DFT results

tetragonal TlScTe2 (I4/mcm) by r2SCAN+rVV10 → density ρ 6.27 g/cc, energy above the convex hull of competing phases 173 meV per atom, cohesive energy (E_coh) 3.80 eV atom⁻¹